DFT results

PET-OMAD-S (machine-learned potential) predicts that orthorhombic Sn2GePb2 (space group Imm2) (remark: without LO-TO splitting) has a highest zone-center phonon frequency of 195 cm⁻¹. CHGNet 0.3.0 (machine-learned potential) gives tetragonal indium gallium selenide (In3GaSe4) (space group I-42m) (+0.5% biaxial strain in the (001) plane) an energy relative to the unstrained cell of 0.129 meV/atom and a mean in-plane stress, positive in tension of 0.135 GPa.